Calculated properties

Mg0.889Zn0.111Se in No. 216, configurationally random alloy | r2SCAN+rVV10 | E_f -1.4 eV per atom